Calculated properties

| Crystal | Symmetry | System | Theory | Remark | Surface energy [J/m2] |
|---|---|---|---|---|---|
| cubic MgScZrIr | F-43m | (110) face, d_slab = 14.1 Å | SevenNet-l3i5+D3(BJ) (machine-learned potential) | doubtful: the cells may differ in a second way, such as a distortion that only some of them made, so their differences needn't come from the stated change | 0.94 |